Simulation summary

optB88-vdW//rev-vdW-DF2 run on CHCO adsorbed on W(110) (remark: the same calculation in rev-vdW-DF2 missed its lab check) finished: formation energy (against CH4(g), H2O(g) and H2(g)) = 0.95 eV
detailed balance with unit sticking on optB88-vdW//rev-vdW-DF2 run on adsorbed CH₃NCCH₂ on Ru(10-11) (remark: the same calculation in rev-vdW-DF2 missed its lab check on binding energies) finished: log10 of the desorption rate constant in s⁻¹ (200 °C) = -16.5, log10 of the desorption rate constant in s⁻¹ (300 °C) = -10.4, log10 of the desorption rate constant in s⁻¹ (400 °C) = -6.0
r²SCAN with HSE06 band edges run on ZrSiO4 (space group I41/amd), Y on Si's site (remark: the carriers may be the host's own; a charge may not be stable; less sure for a partly filled d or f shell; the host's gap may be too narrow; the carriers probably lie mostly on the host's atoms; this method missed its lab check) finished: transition level above valence band (+3/+2) = 0.33 eV, transition level below conduction band (+3/+2) = 6.11 eV
DFT (r2SCAN) run on WSi₂ (space group #139), C11b phase, under uniaxial compressive stress along [001] (remark: not checked against measurements; approximate; only a few wavevectors were tested) finished: true stress at the first instability (by a soft phonon) = 146.6 GPa, engineering compressive strain at the first instability = 16.0 %